Calculated properties

| Crystal | Space group | System | Theory | Workfunction [eV] |
|---|---|---|---|---|
| hexagonal C1 Ge3 Nb5 (21$\bar{3}$0) | P6$_3$/mcm | - | r2SCAN meta-GGA | 4.5 |
| hexagonal Ga1 Nb1 Zr1 (21$\bar{3}$0) | P6$_3$/mmc | - | r2SCAN meta-GGA | 4.1 |
| tetragonal Al5 Hf1 Ir1 (113) | P4/mmm | - | r2SCAN meta-GGA | 4.4 |
| hexagonal Al1 Lu3 (30$\bar{3}$1) | P6$_3$/mmc | - | r2SCAN meta-GGA | 3.4 |
| hexagonal C2 Ga1 Ta3 (10$\bar{1}$0) | P6$_3$/mmc | - | r2SCAN meta-GGA | 3.8 |
| tetragonal Ru1 Ti5 (110) | P4/mmm | - | r2SCAN meta-GGA | 4.2 |
| orthorhombic N1 Sc2 Zn1 (001) | Cmcm | - | r2SCAN meta-GGA | 3.5 |
| Ta2Be | I4/mcm | (332) surface | r2SCAN meta-GGA | 4.4 |
| orthorhombic S2 Ta3 (010) | Aem2 | - | r2SCAN meta-GGA | 4.9 |
| trigonal Ag1 Se3 Sn2 (11$\bar{2}$0) | P$\bar{3}$m1 | - | r2SCAN+rVV10 | 4.6 |
| tetragonal Bi2 Sr1 Zn1 (105) | I4/mmm | - | DFT (PBEsol) | 3.7 |
| E-phase TiNiSi (112) | - | no spin | r2SCAN meta-GGA | 4.5 |
| orthorhombic Al1 C2 Zr4 (130) | Cmcm | - | r2SCAN meta-GGA | 3.7 |
| orthorhombic Pd2 Zn1 (013) | Pnma | - | r2SCAN meta-GGA | 4.7 |
| orthorhombic Na1 Sn4 Te5 (105) | Immm | - | r2SCAN+rVV10 | 4.6 |
| hexagonal Ge6 Hf1 Mn6 (0001) | P6/mmm | - | r2SCAN meta-GGA | 5.1 |